{"formula": "HfZrO4", "sg": "No. 7", "case": "Ti substituting for Hf, polar orthorhombic phase, Hf and Zr in alternate (001) planes, charge -2, spin 1, about C1 symmetry, nucleus: Ti with 7 O at 2.15 to 2.41 Å, part of the defect and with the most spin", "xc": "r²SCAN on HSE06 geometries", "remark": "not checked against measurements", "quadrupole coupling eQVzz/h of ⁴⁷Ti [MHz]": -23.2}